| crystal | symmetry | case | theory | remark | result |
|---|---|---|---|---|---|
| CaSc2O4 | Cmcm | at 300 K | DFT (r2SCAN) | - | median free path (heat carriers) 25 nm; median speed (heat carriers) 4.2 km/s; median lifetime (heat carriers) 5.5 ps |
| Cu3POSe3 | #8 | - | DFT (r2SCAN) | without LO-TO splitting | highest zone-center phonon 998 cm-1 |
| EuHCl | #129 | - | r²SCAN and HSE06 | - | static dielectric constant 8.7 |
| MnAl2O4 spinel | - | T = 600 K | r²SCAN+U | - | cubic forces at classical thermal displacements percent of harmonic 18; four phonon percent of heat carrying phonons scattering 6; tunnelling percent of conductivity 11 |